Simulation summary

Q: What does hybrid DFT (HSE06) give for substitutional nitrogen on the oxygen site in tetragonal GeO2 (charge state q = 0, spin S = 1/2)?
A: The N–Ge distance to the 2 nearest Ge neighbors is 1.92 angstrom, the N–Ge stretching force constant for the 2 nearest Ge neighbors is 11.5 eV/Å², the 3rd shortest N–Ge interatomic distance is 1.93 angstrom and the N–Ge stretching force constant for the 3rd nearest Ge atom is 9.9 eV/Å².